{"compound": "Bi grain-boundary diffusion in fcc Cu along the Σ5 (210)[001] symmetric tilt boundary", "method": "r²SCAN", "remark": "this method missed its lab check; may depend on the cell's width", "activation energy in the easiest direction minus the bulk value [eV]": 0.18, "Qgb,min − Q_bulk + E_seg [eV]": -1.64}
{"compound": "Ta diffusion along the Σ5 (001) twist GB in fcc Rh", "method": "r²SCAN", "remark": "this method missed its lab check; may depend on the cell's width", "activation energy in the easiest direction minus the bulk value [eV]": -1.74, "Qgb,min − Q_bulk + E_seg [eV]": -1.93}
{"compound": "intergranular copper diffusion along the Σ3(112)[1-10] symmetrical tilt boundary in fcc iridium", "method": "RPBE", "remark": "the same calculation in r2SCAN missed its lab check; may depend on the cell's width", "activation energy in the easiest direction minus the bulk value [eV]": -0.93, "Qgb,min − Q_bulk + E_seg [eV]": -1.12}